Computed values

| Compound | Space group | Case | Method | Remark | Calculated bandgap energy [eV] | lab value |
|---|---|---|---|---|---|---|
| YLiTeS | No. 160 | - | HSE06 | - | 1.70 | - |
| ScCuSrF6 | No. 2 | - | r2SCAN | - | 2.44 | - |
| CrPbO4 | No. 141 | - | HSE06 | - | 2.68 | CrPbO4 (P21/c): band gap 2.3 eV |
| GaSbO4 | P-421m | - | HSE06 | - | 2.96 | - |
| Pb2PoS | No. 166 | - | HSE06 | without spin-orbit coupling | 0.68 | - |
| Na3LiFe4O12 | R3 | - | HSE06 | - | 2.28 | - |
| TcTe2O6 | No. 100 | - | HSE06 | - | 2.60 | - |
| MoNb2O6 | No. 102 | - | r2SCAN | - | 0.25 | - |
| Ru3As2 | P63/mmc | - | r²SCAN+rVV10 | - | 0.00 | - |
| ordered Sn0.25Ge0.25Si0.5 | No. 2 | spin polarisation off | r2SCAN | - | 0.00 | - |
| alpha-WSnO4 | - | - | HSE06 | - | 2.39 | band gap 1.7 eV (α, approximate) |
| hollandite-type Ru6BaO12 | - | - | r2SCAN | - | 0.00 | - |
| MoNiCaO6 | No. 2 | - | r²SCAN+U | - | 0.68 | - |
| Be7Mg5As8 | No. 12 | - | r²SCAN+rVV10 | - | 0.88 | - |
| Th2HfZr3Se6S6 | P-1 | - | r²SCAN+rVV10 | - | 0.78 | - |
| AuFeSr2S4 | No. 49 | - | r2SCAN | - | 0.00 | - |